First-principles data

Compound & Symmetry & System & Functional & Remark & Result \\
\hline
Zr₅ZnPb₃ (101̄0) surface & No. 193 & - & r²SCAN & on (10−10), with the saddle 0.45 eV below the gas & energy barrier for dissociating gaseous H₂O on the surface (r²SCAN) 0.00 eV \\
RhZr₂₃N₁₂ & No. 25 & NM calculation & r²SCAN & - & crystal density 6.85 g/cc; energy of cohesion 6.70 eV atom⁻¹; Fermi-level density of states 0.432 per eV per atom \\